Calculated properties

Calculations on P trapped at a vacancy of Ti in Ti2N (P42/mnm) with RPBE on rescaled r2SCAN geometries (remark: not checked against measurements; the lowest interstitial has a host atom off its site, which may take a high barrier to reach; in the undisturbed crystal it would dissolve less, bind to vacancies more strongly and perhaps move faster) yield a log₁₀ cv for 50% P trapping at 100 °C (cv in vacancies per host atom) of -17.6, a log₁₀ cv for 50% P trapping at 400 °C (cv in vacancies per host atom) of -10.0 and a log₁₀ cv for 50% P trapping at 800 °C (cv in vacancies per host atom) of -6.5.